{"formula": "TeSe5", "sg": "P1, No. 1", "case": "neutral tellurium-on-selenium antisite defect (Te_Se) (site 2 of 6), supercell size: 36 atoms", "xc": "PBE0@PBE", "remark": "doubtful: the k-points may have missed a band edge, or a crossing of bands", "theoretical maximum gap around the Fermi energy [eV]": 1.966, "theoretical HOMO-LUMO gap [eV]": 1.966}
{"formula": "Ba2CaPbO", "sg": "P4/mmm, No. 123", "xc": "PBE", "density of electronic states g(E) within roughly 0.4 eV on either side of the Fermi level [states/eV per atom]": 0.259, "polycrystalline shear modulus in the Voigt-Reuss-Hill approximation [GPa]": 24.77, "Hill-averaged Young's modulus [GPa]": 61.02}
{"formula": "MgAgSb", "sg": "I-4m2", "case": "under +1.2% of biaxial strain in the (001) plane", "xc": "r2SCAN+rVV10", "density of electronic states g(E) within roughly 0.4 eV on either side of the Fermi level [states/eV per atom]": 0.122}
{"formula": "MgZn2O3", "sg": "Cmc2_1, No. 36", "case": "neutral missing zinc atom (v_Zn) (site 1 of 2), supercell size: 24 atoms", "xc": "PBE", "average nearest-neighbor outward relaxation at the defect site [Å]": 0.200, "maximum displacement of a host atom from its unrelaxed position [Å]": 0.214}